Computed values

orthorhombic intermetallic Ti2W5 (Fmmm), +2% strain along [100], no Poisson relaxation by BLYP -> electronic density of states near the Fermi level (within about 0.2 eV) 0.925 states/eV per atom, energy difference ΔE with respect to the unstrained lattice 7.481 meV atom⁻¹, uniaxial stress (tension positive) 6.745 GPa
orthorhombic Ti3Mn3InSb (titanium manganese indium antimonide) (Amm2), +2.4% biaxial strain parallel to (001) by WC (remark: doubtful) -> electronic density of states near the Fermi level (within about 0.2 eV) 0.840 states/eV per atom, degree of spin polarisation around E_F -14.72 %, maximum local spin moment 2.561 Bohr magnetons
monoclinic W2TaSi6 (tungsten tantalum silicide) (C2/m) by DFT (LDA) -> electronic density of states near the Fermi level (within about 0.2 eV) 0.250 states/eV per atom
cubic Ru2AsSi (Fm-3m) by RPBE (remark: doubtful) -> electronic density of states near the Fermi level (within about 0.2 eV) 0.601 states/eV per atom, average band velocity magnitude at E_F 4.765 10⁵ m/s